First-principles data

Sc4SbTe3 (I4/mmm), (100) surface, 5.8 Å film
functional: r²SCAN+SOC
remark: doubtful: it includes the strain energy of another functional's geometry
E_surf: 0.3 J/m^2

GaPbIO6 (P312), (11-20) surface, 7.8 Å film
functional: DFT-HSE06
IP: 8.0 eV

InGa3P2Sb2 (P-4m2, tetragonal), neutral antisite In on the Ga sublattice (next to 4 Sb), 32-atom supercell
functional: DFT-r2SCAN
calculated largest gap near E_F: 0.385 eV
calculated ε(lowest unoccupied) − ε(highest occupied): 0.385 eV

CaNiSi3(1 0 0) surface (I4mm, tetragonal), 8.1 Å thick film
functional: DFT-HSE06
remark: doubtful: it includes the strain energy of another functional's geometry
E_surf: 1.0 J/m^2

Ta2NbMoSe8 (P-6m2, hexagonal), Sb-for-Nb substitution, 1/4 substitution
functional: optB86b-vdW
remark: doubtful: the cells may differ in a second way, such as a distortion that only some of them made, so their differences needn't come from the stated change
electronic DOS in a window of about ±0.4 eV centered on the Fermi energy: 0.493 states/eV per atom

LuSn2, (001)-oriented film, ≈8-Å-thick layer
functional: DFT (LDA)
electronic DOS in a window of about ±0.2 eV centered on the Fermi energy: 0.526 states/eV per atom

Sn4PtS10 (P-3m1, trigonal), Sb-for-S substitution (site 3 of 5), 1/30 substitution
functional: r²SCAN+D3(BJ)
remark: doubtful: the moment doesn't fit the electron count, so bands are partly filled on this k-mesh
calculated largest gap near E_F: 0.266 eV
calculated ε(lowest unoccupied) − ε(highest occupied): 0.000 eV

RhPt(1 1 0) surface (I41/amd, tetragonal), 8.2 Å thick film
functional: HSE12s
calculated VBM–CBM gap: 0.0 eV

Cs2BaCd2Te4 (C2/m)
functional: SCAN+rVV10
calculated VBM–CBM gap: 1.7 eV

Cr8B3C (P422, tetragonal)
functional: TPSS
electronic DOS in a window of about ±0.4 eV centered on the Fermi energy: 0.829 states/eV per atom

Ni4Au3In2 (C2/m, monoclinic)
functional: AM05
electronic DOS in a window of about ±0.4 eV centered on the Fermi energy: 0.691 states/eV per atom

CrSeI (P21/m), sheet, 1 layer
functional: rVV10
cleavage energy: 0.3 J/m^2

thortveitite-type In2Si2O7, Co-for-In substitution, 1/6 substitution
functional: DFT-r2SCAN
energy of substitution: 2.6 eV

Sr4Pd8Bi3Sb (Fmm2, orthorhombic)
functional: BEEF-vdW
electronic DOS in a window of about ±0.4 eV centered on the Fermi energy: 0.469 states/eV per atom

shandite-type Pd3Tl2S2, neutral N interstitial defect, 28-atom supercell
functional: MVS
electronic DOS in a window of about ±0.4 eV centered on the Fermi energy: 0.454 states/eV per atom

Sc5Al3N8 (P2/m, monoclinic)
functional: DD-RSH-CAM
calculated largest gap near E_F: 1.828 eV
calculated ε(lowest unoccupied) − ε(highest occupied): 1.828 eV